First-principles data

cubic GaTa4Te4Se4 in F-43m was studied in DFT-r2SCAN, where its least plasma energy over polarisations equals 0.53 eV, its ratio of the second-greatest to the greatest of the three principal plasma energies equals 1, its share of sunlight that a flat surface absorbs equals 66 %, its transmittance of daylight through a film 200 nm thick equals 1 %, its plasmonic quality −ε1/ε2 at 555 nm equals 0.00 and its reflectance at 555 nm equals 31 %.